DFT results

compound; space group; functional; shear modulus (Hill average) [GPa]; Young's modulus (Hill average) [GPa]; elastic constant C11 [GPa]; elastic constant C12 [GPa]; elastic constant C13 [GPa]; elastic constant C33 [GPa]
BiCl6MnRb; P312; DFT (PBEsol); 5.69; 15.13; 31.61; 18.48; 10.81; 12.67
Br2Cl4Rb2S; I4/mmm; PET-OMat-S (machine-learned potential); 5.76; 14.10; 17.54; 4.52; 5.05; 12.79
IrMn4Ta5; P4/mmm; DFT (PBEsol); 100.8; 268.3; 464.6; 133.3; 197.0; 395.4
Ba2SrRuO6; R-3; MACE-MPA-0 (machine-learned potential); 15.25; 43.45; 130.8; 84.90; 73.55; 140.2